Computed values

[HSE06 on r²SCAN geometries] amorphous indium-zinc oxide (5:1 In:Zn), O atom (bonded to 4 In; 3.18 Å from the defect) at an O vacancy (charge +2; the missing O was bonded to 3 In; nearest metals In at 2.3 Å, In at 2.5 Å, In at 3.0 Å, In at 3.6 Å and In at 3.7 Å) (remark: such values missed their lab check; a learned potential made the glass; includes a lasting rearrangement of the glass): oxygen-17 quadrupolar coupling C_Q = 3.75 MHz
[DFT-r2SCAN] W at the coincidence interface of Ir(111) with TiN(001), most stable site, one solute atom per 1.02 nm², matched at 16:11 surface cells, rotated by 4.3°, TiN strained by 3.6% and 0.3% (remark: an idealized interface, with no sites tried inside the TiN): minimum W-Ir distance from the solute = 2.63 Å, net Bader charge of the W solute = 1.38 e, local magnetic moment of the W solute from Hirshfeld analysis = 0.00 μ_B, atomic volume of the W solute (Voronoi) = 14.4 Å3
[HSE06 ΔSCF on r²SCAN geometries] bixbyite yttrium(III) oxide, pair made of a N atom occupying an O lattice site and an Al atom occupying an Y lattice site (N_O–Al_Y), charge -1, on the Y site with 6 O at 2.25 to 2.33 Å, atom: N with 1 Al at 1.91 Å and 3 Y at 2.32 to 2.38 Å, part of the defect (remark: such values missed their lab check): N 1s binding energy minus that of nitrogen substituting for oxygen in charge state -1 = 0.36 eV
[r²SCAN on HSE06 geometries] α-Al2O3 [R-3c], Ru on Al's site, charge -2, spin 1/2, about C1 symmetry, nucleus: Ru with 6 O at 2.10 to 2.30 Å, part of the defect and with the most spin (remark: not checked against measurements; this charge is never the stable one): ¹⁰¹Ru quadrupole coupling constant CQ = -152 MHz
[DFT-HSE06] C on O's site with added H near the interface of amorphous SiO2 on amorphous InGaZnO4, 1.2 Å into the amorphous SiO2 from interface 1 (remark: one site in one model; a nearby site is lower; a lower state of another sort isn't counted; includes a wider rearrangement of the stack; the passivant doesn't stay bonded at the defect; not checked against measurements): detachment energy of hydrogen as a free atom, with the charge state staying at +3 = 4.11 eV
[DFT-r2SCAN] wurtzite zinc(II) oxide, pair made of a vacant Zn site and a S atom occupying an O lattice site (Va_Zn–S_O), lowest-energy configuration for each charge state (remark: not checked against measurements): relaxation volume ΔV_rel of the -2 charge state, Fermi energy at the valence band edge = 5.7 Å3, relaxation volume of the defect with charge -2, electron chemical potential at the CBM = 2.4 Å3, change in formation energy per unit tensile biaxial strain in the (001) plane for charge state -2 with the Fermi level at the valence band maximum = -58 meV/%, strain derivative of the defect formation energy for uniaxial stress along [100] (tensile strain positive), charge state -2, EF at the VBM, minimum over defect orientations = -16 meV/%, max ∂E_form/∂ε for [100] uniaxial stress, tension positive, maximum taken over orientations, charge state q = -2, εF = VBM = -15 meV/%
[RPBE//rev-vdW-DF2] MoOCl4(ads) on Mo3Si(110) with Si termination and a precoverage of 8.9 Si/nm², surface cell area 1.35 nm² (remark: the same calculation in rev-vdW-DF2 missed its lab check on clean surfaces; an adsorbed state may be short-lived; it may split as it lands; it binds differently on the clean surface): shift in adsorption energy vs. the clean surface (positive if weaker) = 0.91 eV
[rev-vdW-DF2] HfO2(001) (monoclinic, hydroxylated, 7.6 bridging OH/nm²), band of the O-H stretch of OH bonded to two Hf (2 modes per cell) at the reacting site after the step O-H* + O-HfCl3* → (O)2HfCl2* + HCl (earlier: HfCl4 binds at O-H and loses Cl as HCl; one surface proton had also moved), cell area 1.1 nm² (remark: not checked against measurements; the product may have lower forms): infrared intensity per cell for polarization perpendicular to the surface = 16 km/mol
[DFT-r2SCAN] silicon carbide [F-43m], substitutional Sn on the Si site at the Si-core 90° Shockley partial, Burgers vector 1/6⟨112⟩, line along ⟨110⟩, glide plane (111), core structure: glide set, with the double-period reconstruction, one defect per 12.3 Å of line: dNN(Sn), bulk, q = 0 = 2.09 Å, Löwdin charge of Sn in the bulk, charge state 0 = 1.09 e, defect-induced volume change upon relaxation in the bulk, charge 0 = 9.6 Å3
[harmonic transition-state theory on RPBE//rev-vdW-DF2] Co(CO)3(NO)* → Co(CO)3* + NO* on Al/Co-terminated CoAl(110) with 17.6 Co/nm² preadsorbed, surface cell area 0.91 nm² (remark: may include the slab's own magnetism; it may split as it lands; no saddle was found on the path; may be too fast, as any rise to the separated fragments isn't counted): log10 of the forward rate constant in s⁻¹ at 200 °C = 5.9, log10 of the forward rate constant in s⁻¹ at 300 °C = 7.4, log10 of the forward rate constant in s⁻¹ at 400 °C = 8.5
[LDA on r²SCAN+rVV10 geometries] t-PbZr0.5Ti0.5O3(001) (space group P4mm) between TiN(001) electrodes in short circuit, 16 cation planes thick, ending in (Zr,Ti)O2 below and PbO above, ordered alloy, rock-salt TiN strained to fit the film, abrupt single-domain model (remark: not checked against measurements; the electrode is strained by up to 5.5%): excess energy of the P↑ state over the P↓ state = 0.81 J m-2
[DFT-r2SCAN] diamond-cubic germanium, substitutional Ir dopant (Ir_Ge), in the q = -1 charge state (remark: rough, as its electronic state depends on the k-points): off-center displacement of Ir = 0.18 Å
[RPBE] O vacancy near the SiO2/GaN interface, polar faces of GaN, 5.5 Å into the amorphous SiO2 from interface 2, the N face, (000-1), of GaN against SiO2, total charge 0, reaction: Si-Si + H2 → Si-H + H-Si (remark: one path at one site in one model; may include a change elsewhere in the stack; not checked against measurements): Ea,fwd = 1.72 eV, reverse activation energy = 3.03 eV, energy change of the reaction (products minus reactants) = -1.30 eV
[transition-state theory on r²SCAN+rVV10] amorphous hydrogenated silicon with 10 at.% hydrogen content (simulated as H12Si108), reaction Si-H + CH3OH → Si-OCH3 + H2 of one molecule with one Si-H bond, scissile Si–H bond of 1.5 Å, picked for low TS energy, attacked Si bound to H at 1.50 Å and Si at 2.35, 2.45, 2.49 Å, leaving H bound to 1 Si (remark: not checked against measurements; a learned potential made the glass; other bonds change too; some cells of the glass have a lower form; counted from a lower form of the glass; no tunnelling or back reaction): log₁₀ of the pseudo-first-order rate constant per bond in s⁻¹, in equilibrium with gas at 1 bar and 400 °C = -5.4, log₁₀ of the pseudo-first-order rate constant per bond in s⁻¹, in equilibrium with gas at 1 bar and 900 °C = -1.3
[DFT-r2SCAN] defect complex of an oxygen vacancy and an added sulfur atom near the a-HfO2/a-SiO2 heterointerface, in the amorphous HfO2, 1.2 Å away from interface 1 (remark: one site in one model; the defect moves or rebonds away from this site; includes a wider rearrangement of the stack; the same calculation in HSE06 missed its lab check): ε(+4/0) − E_VBM, a-HfO2 = 1.27 eV
[rev-vdW-DF2] SiH2Cl adsorbed at Ni/Si-terminated NiSi(111) with 0.6 nm⁻² of pre-adsorbed iPr-dad, 1.54 nm² cell, iPr-dad: 1,4-diisopropyl-1,4-diazabutadiene: minimum Si-Si bond length between adsorbate and surface = 2.34 Å, intra-adsorbate Si–H bond length = 1.50 Å, intra-adsorbate Si–Cl bond length = 2.10 Å
[optB88-vdW//rev-vdW-DF2] reaction Rh(EtCp)(CO)2* → Rh(cyclo[C(CHCH3)CHCHCHCH])(CO)2* + H* on Rh(111) precovered with 1.3 (EtCp) per nm², surface cell area 1.57 nm² (remark: the same calculation in rev-vdW-DF2 missed its lab check on clean surfaces' barriers): activation energy (Ea) relative to the adsorbed reactant state = 0.66 eV, ETS − E(gas-phase reactant) = -2.90 eV
[r²SCAN+rVV10//rev-vdW-DF2] RuH2/RuAl(110) with mixed Al/Ru termination (remark: the same calculation in rev-vdW-DF2 missed its lab check; the energy of spin polarization is rev-vdW-DF2's; some starts fell apart, so it may be short-lived; the slab's lower magnetic state isn't used): formation energy from bulk Ru and gaseous H2 = 0.75 eV
[DFT-HSE06] cubic zinc(II) sulfide, N atom occupying a S lattice site (N_S), total magnetization (μB): 1 for q = 0, 0 for q = -1 (remark: one vibration describes it poorly; from an extrapolated curve; such barriers missed their lab check, and real ones can be far lower): classical hole capture barrier at charge -1 from the configuration coordinate diagram = 0.04 eV
[DFT-PBEsol] Ta [Im-3m], randomly placed Nb atoms on Ta sites, 12.0 per 100 lattice sites: typical nearest-neighbour Nb–Nb separation = 3.07 Å, typical nearest-neighbor distance from Nb to Ta = 2.82 Å, typical nearest-neighbour Ta–Ta separation = 2.82 Å
[DFT-r2SCAN] bixbyite indium sesquioxide, pair made of a Hf atom occupying an In lattice site and an Al atom occupying an In lattice site (Hf_In–Al_In), charge state +1, on the In site with 6 O neighbors at 2.18 Å and the In site with 6 O neighbors at 2.13–2.23 Å: atoms-in-molecules (AIM) charge of one oxygen atom 0.8 Å from the defect's center = -1.40 e, atoms-in-molecules (AIM) charge of one oxygen atom 2.4 Å from the defect's center = -1.37 e, average net Bader charge of 2 oxygen atoms at a distance of 2.5 Å from the defect centre = -1.31 e, atoms-in-molecules (AIM) charge of one oxygen atom 2.6 Å from the defect's center = -1.38 e, atoms-in-molecules (AIM) charge of one indium atom 2.7 Å from the defect's center = 1.92 e, atoms-in-molecules (AIM) charge of one oxygen atom 2.9 Å from the defect's center = -1.38 e
[DFT-PBEsol] ZrO2(-111) (monoclinic, hydroxylated, 4.5 bridging OH/nm²), band of the Zr-O stretch of O bonded to Mo and three Zr (mixed with the Mo-O stretch of O bonded to Mo and three Zr; Zr-O stretch of O bonded to Mo and Zr; one mode per cell) at the reacting site after the step O-H* + MoO2Cl2 → O-MoO2Cl* + HCl, cell area 1.3 nm² (remark: such values missed their lab check in r2SCAN+rVV10; the product may have lower forms; less sure, as it couples to atoms that were held): harmonic normal-mode frequency = 513 1/cm
[harmonic transition-state theory on r²SCAN+rVV10//rev-vdW-DF2] reaction Ni(acac)* → Ni* + acac* on Al-terminated NiAl(100), acac: acetylacetonate (remark: the same calculation in rev-vdW-DF2 missed its lab check on barriers; the saddle is mainly another motion than the bond's breaking): log10 of the forward rate constant in s⁻¹ at 200 °C = 9.9, log10 of the forward rate constant in s⁻¹ at 300 °C = 10.4, log10 of the forward rate constant in s⁻¹ at 400 °C = 10.7, base-10 logarithm of the per-site reverse rate constant in s⁻¹ at 300 °C and unit coverages = 8.9
[r²SCAN+rVV10] polar orthorhombic (Pca21) ZrO2 with Al on 3.12% of the cation sites and V on 3.12% of the cation sites, stress-free, one quasi-random Zr30AlVO64 cell, single domain, axis 1 the long one and 3 along the polarization as counted from fluorite (remark: not checked against measurements): piezoelectric modulus e33 = -1.85 C/m2, piezoelectric modulus e31 = -2.40 C/m2, piezoelectric modulus e32 = -2.13 C/m2, piezoelectric modulus e15 = -0.46 C/m2, piezoelectric modulus e24 = 0.98 C/m2